DFT results

Task: estimate the r2SCAN+rVV10 result for the reaction [C6H13S]* + HfCl4 → Cl* + [C6H13S]HfCl3 at a full inhibitor layer of hexanethiol (bound by HexSH → C6H13S* + ½ H2; 6.1 per nm²) on bare (110) face of tungsten (in-plane cell area 1.48 nm²) (remark: an unconfirmed saddle).
Answer: Bader charge of the reacting W atom at the transition state 0.33 e, Bader charge of the reacting S atom at the transition state -0.68 e, Bader charge of the reacting Hf atom at the transition state 1.96 e and Bader charge of the reacting Cl atom at the transition state -0.63 e